First-principles data

Crystal & Space group & Theory & Mean nearest-neighbour distance of As [angstrom] & Mean nearest-neighbour distance of P [angstrom] \\
\hline
In$_4$B$_2$AsP$_5$ & Cm, #8 & DFT (PBEsol) & 2.265 & 1.988 \\